1. tetragonal MoCo₂Ti [I4̄m2], at p = 10 GPa: WC (remark: doubtful: it includes the strain energy of another functional's geometry) relative enthalpy ΔH vs. the I4/mmm polymorph 66.85 meV atom⁻¹
2. monoclinic BaPd₂As₂ [C2/m], at p = 3 GPa: LDA (remark: doubtful: it includes the strain energy of another functional's geometry) relative enthalpy ΔH vs. the I4/mmm polymorph -27.45 meV atom⁻¹